Computed values

We ran r2SCAN on Fe3Ge2 [P-6m2] and found that its colour CIELAB (L*) is 79, its colour CIELAB (a*) is 0.00, its colour CIELAB (b*) is 6 and its colour CIELAB (C*) is 6.

When Sr2Rh4ZnSn3 [P-4m2, #115] is calculated with r2SCAN, the colour CIELAB (L*) is 79, the colour CIELAB (a*) is 1, the colour CIELAB (b*) is 2 and the colour CIELAB (C*) is 2.

We ran r2SCAN on TiTaPd2 [P4/mmm, #123] and found that its colour CIELAB (L*) is 80, its colour CIELAB (a*) is 2, its colour CIELAB (b*) is 11 and its colour CIELAB (C*) is 11.

When TaCoGa5 [P4/mmm, #123] is calculated with r2SCAN, the colour CIELAB (L*) is 76, the colour CIELAB (a*) is 0.00, the colour CIELAB (b*) is 0.00 and the colour CIELAB (C*) is 0.00.

When Tl3Se2S [Immm, #71] is calculated with r2SCAN+rVV10, the colour CIELAB (L*) is 76, the colour CIELAB (a*) is -5, the colour CIELAB (b*) is -4 and the colour CIELAB (C*) is 6.

When Sc3Ir2Zn [Cmmm] is calculated with r2SCAN, the colour CIELAB (L*) is 77, the colour CIELAB (a*) is 0.00, the colour CIELAB (b*) is 10 and the colour CIELAB (C*) is 10.

When CaYAl6 [Pmm2] is calculated with r2SCAN, the colour CIELAB (L*) is 85, the colour CIELAB (a*) is 0.00, the colour CIELAB (b*) is 0.00 and the colour CIELAB (C*) is 0.00.

When Zr4Sn2CN [P-3m1, #164] is calculated with r2SCAN, the colour CIELAB (L*) is 76, the colour CIELAB (a*) is -3, the colour CIELAB (b*) is -2 and the colour CIELAB (C*) is 4.